{"formula": "Ga8Te3SeS4", "sg": "P1", "case": "neutral Se interstitial, 32-atom cell", "xc": "PBEsol+D3(BJ)", "computed largest spacing between adjacent energy levels near the Fermi level [eV]": 0.577, "computed occupied-unoccupied gap [eV]": 0.577}
{"formula": "CoVO4", "sg": "Cmcm", "case": "(110) slab, 13.5 Å thin film", "xc": "r²SCAN", "maximum local spin moment [Bohr magnetons]": 2.984}
{"formula": "NbAu2", "sg": "I4/mmm", "case": "tungsten substituting for niobium, sublattice concentration 1/9", "xc": "GGA-PBEsol", "ΔE_sub [eV]": 1.2}
{"formula": "Ga4Al6P5Sb5", "sg": "P1", "case": "neutral antimony vacancy (site 3 of 5), supercell size: 40 atoms", "xc": "HSE", "computed occupied-unoccupied gap [eV]": 0.000, "maximum local spin moment [Bohr magnetons]": 0.081}
{"formula": "FeCoSn4", "sg": "I422", "case": "(100) slab, 9.5 Å thin film", "xc": "HSE", "computed band-gap energy [eV]": 0.0}
{"formula": "Cd7HgS7Se", "sg": "Cm", "case": "neutral Cd interstitial, 32-atom cell", "xc": "r²SCAN", "displacement d_max of the most displaced host atom [angstrom]": 2.684}
{"formula": "CaGeO3", "sg": "C2/c", "case": "(001) slab, 10.7 Å thin film", "xc": "GGA-PBEsol", "E_surf [J m⁻²]": 0.8}
{"formula": "CaIn2PbBr6", "sg": "R3", "case": "neutral bromine vacancy (site 1 of 2), 30-atom cell, μ_i = μ_i(pure element)", "xc": "rVV10", "remark": "doubtful: it includes the strain energy of another functional's geometry", "formation energy [eV]": 3.4}